Task: estimate the r2SCAN result for Ba2Au4In2Ga (I4/mmm).
Answer: size of the Au NMR quadrupolar coupling CQ 369 MHz and frequency of the uppermost Au NQR line 187 MHz

Task: estimate the r2SCAN+rVV10 result for R3m Sb2TeSe2(0001) on R3c BaB2O4(11-20).
Answer: potential step due to the interface dipole 0.66 eV

Q: What does r2SCAN+U give for V2Ti2O7 (P1, No. 1)?
A: The Curie transition temperature is 18 K.

Task: estimate the r2SCAN+SOC result for Ni9MnSi2 (P4/mmm, No. 123).
Answer: m_orb(Mn) for M ∥ c 0.013 μB and Mn orbital moment for magnetization along the a axis 0.014 μB

Q: What does r2SCAN+SOC give for RuNiCr (P21/m, No. 11)?
A: The magnetocrystalline anisotropy energy per unit volume is 0.039 MJ/m³ and the MCA energy is 0.0088 meV per magnetic atom.

Task: estimate the r2SCAN with HSE06 band edges result for vanadium-site Mo in columbite-type zinc metavanadate (in the growth limit that most favours this defect) (remark: further charges may be stable).
Answer: formation energy in the +1 charge state with the Fermi level at the valence band maximum -2.42 eV and formation energy in the 0 charge state with the Fermi level at the valence band maximum 0.42 eV

Q: What does r2SCAN with HSE06 band edges give for a Ba-on-Bi antisite defect in Ba3Bi2P4O16 (C2/c, No. 15) (in the growth limit that most favours this defect) (remark: further charges may be stable)?
A: The formation energy with the Fermi level at midgap is 0.06 eV.

Task: estimate the r2SCAN result for SnVSb (Fmmm, No. 69) (remark: The state that began with all its spins parallel has moments of quite other sizes, and lies 156 meV per spin above this order in r2SCAN, which is far less than in the model. So its spins don't follow the model, and none of these values can be relied on).
Answer: antiferromagnetic-to-paramagnetic transition temperature 1310 K, magnetic ordering temperature in the mean-field approximation 1740 K, Weiss constant θ -684 K, magnon bandwidth 633 meV, maximum spin wave speed c_max 200 km s⁻¹ and minimum spin-wave velocity 160 km s⁻¹

Q: What does HSE06+SOC give for holes in calcium hydrogen difluoride (Ca(HF2)2) (Fddd, No. 70) (remark: The holes are so heavy that they may hop rather than move in bands, which the calculation assumes)?
A: The absolute Seebeck coefficient S(T = 600 K) at doping level N = 1e+18 cm⁻³ is 864 μV/K, the absolute Seebeck coefficient S(T = 600 K) at doping level N = 1e+19 cm⁻³ is 666 μV/K, the absolute Seebeck coefficient S(T = 600 K) at doping level N = 1e+20 cm⁻³ is 468 μV/K and the absolute Seebeck coefficient S(T = 600 K) at doping level N = 1e+21 cm⁻³ is 277 μV/K.

Task: estimate the r2SCAN+rVV10 result for Ba7SeS5 (Cmcm, No. 63).
Answer: electric field gradient Vzz at Se 4.71 ×10²¹ V/m² and Se quadrupolar asymmetry parameter ηQ 0.36

Q: What does r2SCAN+SOC give for CrSnTe3 (R-3)?
A: The m_orb(Cr) for M ∥ c is 0.017 μB, the Cr orbital moment for magnetization along the a axis is 0.012 μB and the Te orbital moment for magnetization along the a axis is 0.017 μB.

Q: What does r2SCAN+SOC give for FeLi2O3 (C2/m, No. 12)?
A: The orbital magnetic moment of iron with spins along [−0.96 0 1] is 0.002 μB and the Fe orbital magnetic moment (spin quantization axis along [101]) is 0.017 μB.